DFT results

We ran r2SCAN+rVV10 on a Cu(100)/CaTe(100) junction and found that its shortest distance across is 2.65 Å and its interface dipole is 1.38 eV.

We ran r2SCAN+rVV10 with HSE06 band edges on R-3 MgTiO3(01-12) on P3121 GeO2(10-10) and found that its valence offset (film less substrate) is 0.88 eV and its conduction offset (film less substrate) is 0.71 eV.

When P63/mmc Zr(0001) on P4/mbm Ta3B2(110) is calculated with r2SCAN+rVV10, the work of separation is 5.08 J/m², the shortest distance across is 2.35 Å and the contact potential is -0.66 eV.

We ran r2SCAN+rVV10 on a Mg2SiO4(101)/Cu2CdGeSe4(001) junction and found that its work of separation is 0.86 J/m², its shortest distance across is 1.91 Å and its interface dipole is -0.76 eV.